Calculated properties

DFT (PBEsol) run on diffusion of the pair of substitutional S and a vacancy on Si sites along the Σ11 (113)[1-10] symmetric tilt grain boundary in fluorite NiSi2 (remark: not checked against measurements) finished: migration barrier along [1-10] = 1.64 eV, migration barrier along [33-2] = 2.51 eV, minimum migration barrier over directions, relative to the bulk value = 0.24 eV, migration barrier in the easiest direction minus the bulk's, plus the segregation energy = -0.98 eV
harmonic transition-state theory on RPBE//rev-vdW-DF2 run on reaction Ir(MeCp)(cod)* → Ir(cyclo[CH2CH2CHCHCH2CHCHCH])(MeCp)* + H* on Ir(100), cod: 1,5-cyclooctadiene finished: log10 of the forward rate constant in s⁻¹ at 200 °C = 7.0, log10 of the forward rate constant in s⁻¹ at 300 °C = 8.1, log10 of the forward rate constant in s⁻¹ at 400 °C = 8.8, log₁₀ of the surface reaction probability per collision from the gas phase at 300 °C = -10.9
rev-vdW-DF2//r2SCAN+rVV10 run on α-quartz SiO2(0001) with 9.7 geminal silanols per nm², etch step (*O)2Si(OH)2 + HF(g) + NH3(g) → (*O)2SiF(OH) + H2O(g) + NH3(g) (HF replacing OH, with NH3 as the proton's relay), 1.44 nm² cell (remark: r2SCAN+rVV10 missed its lab check on barriers; a barrierless path may exist; a higher saddle may lie on the way; the saddle covers only a later part of the step; the saddle covers only part of the step; the saddle may be that of another motion) finished: backward barrier from the adsorbed product state = 0.24 eV
r2SCAN meta-GGA run on interfacial W at coincident Cu(111)/3C-SiC(-1-1-1) (C-terminated), 1 solute per 0.72 nm², 13:9 surface unit cell match, twist angle 13.9°, SiC strain -1.4% and -1.4% (remark: this method missed its lab check; an idealized interface, with no sites tried inside the SiC; includes a transfer of charge that parted faces wouldn't have) finished: Rice-Wang change in work of separation per solute atom, solute on the SiC fracture surface (negative if embrittling) = -0.70 eV, segregation-induced change in W_sep per unit area (solute staying on the SiC fracture surface) = -0.16 J/m²